Calculations on Ga2Se3O12 [R-3] with r²SCAN yield an average phonon frequency of the Ga atoms of 221 1/cm, an average phonon frequency of the Se atoms of 350 1/cm and an average phonon frequency of the O atoms of 464 1/cm.
Calculations on MgCd4Se5 [R3m] (at 300 K) with r²SCAN+rVV10 yield a κL along a in a single 100 nm grain of 3.1 W/m·K, a lattice contribution to the thermal conductivity along b within one grain of size 100 nm of 3.1 W/m·K and an intragranular κ_lat along the c axis (grain size 100 nm) of 1.7 W/m·K.
Calculations on CrMnCoO4 [P4122] with r²SCAN+U yield an rms vibrational amplitude of cobalt along a single axis at T = 298 K of 0.069 angstrom, an rms vibrational amplitude of manganese along a single axis at T = 298 K of 0.062 angstrom, an rms vibrational amplitude of chromium along a single axis at T = 298 K of 0.058 angstrom and an rms vibrational amplitude of oxygen along a single axis at T = 298 K of 0.071 angstrom.
Calculations on Bi2FeSnO6 [P21/c] with r²SCAN+U (remark: without LO-TO splitting) yield a highest optical phonon frequency at Γ of 595 1/cm.